Simulation summary

decomposition of surface-bound SiH₄ to surface-bound SiH₃ and H on Mo(110) with 1.7 coadsorbed (CH₃)₃CN per nm², periodic surface cell of 1.75 square nanometres by rev-vdW-DF2 (remark: this method missed its lab check on clean surfaces' barriers; no saddle was found on the path; the clean surface's value is doubtful; the clean surface's cell may differ in width) => E_top − E_top(clean surface) for the proposed reaction path, both vs. gas phase -0.13 eV